Crystal; Case; Method; Remark; Result
Ga2O3 in the amorphous phase; O atom (bonded to 3 Ga at 1.88 to 2.02 Å), quenched sample no. 1, free of defects; LAK on r2SCAN geometries; "such values missed their lab check; a learned potential made the glass"; quadrupole coupling C_Q of ¹⁷O 4.21 MHz
decomposition of the HF adsorbate to F and H adatoms on cobalt (0001); -; optB88-vdW//rev-vdW-DF2; the same calculation in rev-vdW-DF2 missed its lab check; "activation barrier from the adsorbed reactant 0.49 eV; energy of the transition state relative to the gas-phase reactant 0.29 eV"